Calculated properties

Within ωB97M-V without VV10//ωB97X-D3(BJ), gaseous Hf(OMe)4(NMe3) (name: tetramethoxo(trimethylamine)hafnium) is found to have a dipole moment of 1.31 D. Within binary-encounter-Bethe (BEB) theory on G0W0 levels//ωB97X-D3(BJ), gaseous Sc(NMe2)2(OH) (name: bis(dimethylamido)(hydroxo)scandium) (remark: not checked against measurements) is found to have a total electron-impact ionization cross section at 50 eV of 22.7 Å², a total electron-impact ionization cross section at 70 eV of 24.0 Å², a total electron-impact ionization cross section at 100 eV of 23.4 Å², a total electron-impact ionization cross section at 200 eV of 18.7 Å², a total electron-impact ionization cross section at 500 eV of 11.0 Å² and a total electron-impact ionization cross section at 1000 eV of 6.70 Å². Within PBEsol ΔSCF on r²SCAN geometries, Ti$_{\mathrm{Hf}}$-N$_{\mathrm{O}}$ in zircon-type HfO$_4$Si (charge -1, atom: N with 1 Si at 1.68 Å, 1 Ti at 1.83 Å and 1 Hf at 2.25 Å, part of the defect) (remark: such values missed their lab check) is found to have a core-level N 1s binding-energy shift (relative to N on O's site at charge -1) of 0.69 eV. Within G0W0@ωB97X-D3(BJ)//ωB97X-D3(BJ), gaseous Pt(OH)(acac) (name: (acetylacetonato)(hydroxo)platinum) (remark: not checked against measurements) is found to have a binding energy of occupied level 7 (counted from the highest, with levels of like energy grouped) of 12.1 eV, a binding energy of occupied level 8 (counted from the highest, with levels of like energy grouped) of 12.7 eV, a binding energy of occupied level 9 (counted from the highest, with levels of like energy grouped) of 13.3 eV, a binding energy of occupied level 10 (counted from the highest, with levels of like energy grouped) of 13.8 eV, a binding energy of occupied level 11 (counted from the highest, with levels of like energy grouped) of 14.2 eV and a binding energy of occupied level 12 (counted from the highest, with levels of like energy grouped) of 14.7 eV. the reaction Al(CH3CH(CH2)CH3)2(CH3)* → Al(CH3CH(CH2)CH3)2* + CH3* on Al-terminated D023-ZrAl3(110) was studied in rev-vdW-DF2, where its Al-C distance in the transition state (breaking bond) equals 2.65 Å, its magnitude of the transition state's imaginary frequency (rigid slab) equals 40 cm-1, its net Bader charge on the adsorbate in the transition state equals -1.10 e and its zero-point correction to the forward barrier equals -0.01 eV. the tetragonal (P42/nmc) phase of ZrO$_2$ doped with Sc on 12.5% of cation sites, with 3.12% of the O sites vacant for charge compensation (film constrained in plane to the (111) net of the polar phase, biaxially strained by 0%, own lowest-energy orientation, alloy modeled by one Zr$_{28}$Sc$_4$O$_{62}$ SQS) was studied in DFT-r2SCAN (remark: the same calculation in r2SCAN+rVV10 missed its lab check), where its mean static permittivity (at fixed strain) equals 44.6, its static permittivity normal to the film (at fixed strain, with its fourfold axis at about 55° to the film's normal) equals 40.3, its lowest principal static permittivity (at fixed strain) equals 21.0, its middle principal static permittivity (at fixed strain) equals 53.2 and its highest principal static permittivity (at fixed strain) equals 59.6. S trapped at a vacancy of Ta in TaN (P-62m) (the lowest of the inequivalent Ta sites, S next to 1 Ta and 3 N) was studied in DFT-r2SCAN, where its vibrational energy ħω of S in the fixed host (lowest of three modes) equals 21 meV, its vibrational energy ħω of S in the fixed host (middle of three modes) equals 21 meV and its vibrational energy ħω of S in the fixed host (highest of three modes) equals 48 meV. Within DFT-HSE06, oxygen vacancy (V_O) in the vicinity of the HfSiO$_4$/Si(001) interface (7.1 Å into the amorphous HfSiO$_4$ film, measured from interface 1 (top (001) surface of Si in contact with HfSiO$_4$), mixed-coordination site (2 Hf, 1 Si)) (remark: one site in one model; a metastable level; this method missed its lab check; includes rebonding) is found to have a mass-weighted displacement ΔQ between the charge states (+1/0) of 8.2 amu^½ Å. Within r²SCAN+rVV10, the band of the Si-O stretch of OH bonded to Si (mixed with the motion of the slab's own bonds; bend of OH bonded to Si; the higher in wavenumber of 2 such; 4 modes per cell) at the reacting site after the step O-H* + MoCl5 → O-MoCl4* + HCl on SiO$_2$(101) (α-cristobalite, 4.9 single silanols/nm²) (1.6 nm² supercell) (remark: the product may have lower forms) is found to have a mean length of the stretching bonds of 1.618 Å, a Cartesian force constant between the bond's two atoms (along the bond) of 28.1 eV/Å² and a share of the named motion in the band of 60 %. Within B3LYP-D4/C-PCM, the first saddle point for aqueous NH$_2$O⁻ etching of the Si-C bond of Si(OSiH$_3$)$_2$(OH)-CH$_3$, modelling a low-k organosilicate (3 further explicit waters, etchant at 1 mol/L, associative path; at this point: 2 Si-O bonds form and H transfer) is found to have a Si-C distance (bond to the leaving group) of 1.891 Å and a magnitude of the imaginary frequency of 171 cm-1. MoF$_6$ on the hydroxylated (111) surface of cubic bixbyite In$_2$O$_3$, 3.4 bridging OH nm⁻² (undissociated, 0.56 molecules/nm²) was studied in r²SCAN+rVV10 (remark: at best metastable, as a reacted form is lower in r2SCAN+rVV10; a bond of the surface opens), where its shortest bond from adsorbate F to surface In equals 2.16 Å, its shortest bond from adsorbate Mo to surface O equals 1.80 Å, its shortest hydrogen bond (O-H···F, from the surface's H to the acceptor) equals 1.95 Å and its largest change in Mo-F bond length on adsorption equals 0.248 Å. Within PBEsol on HSE06 geometries, V$_{\mathrm{O}}$-Sc$_{\mathrm{Zr}}$ in monoclinic O$_2$Zr (charge +2, spin 1/2, on the O site with 3 Zr at a mean 2.09 Å, about C1 symmetry, nucleus: Zr with 7 O at 2.03 to 2.27 Å, 2.22 Å from the atom with the most spin) (remark: the isotropic part lacks core polarization) is found to have an axial ⁹¹Zr hyperfine coupling b (A∥ = a + 2b) of -0.53 MHz.